[ωB97X-D3(BJ)] gaseous HfCp2F2⁻, doublet, anion of: bis(cyclopentadienyl)difluorohafnium (remark: more diffuse functions might bind the anion more; the ion is at best metastable): E_ZPE = 4.640 eV
[ωB97X-D3(BJ)] gaseous Co(SiCl3)(CO), name: carbonyl(trichlorosilyl)cobalt: E_ZPE = 0.378 eV, ω_min (harmonic) = 36 cm^-1, highest harmonic vibrational frequency = 2217 cm^-1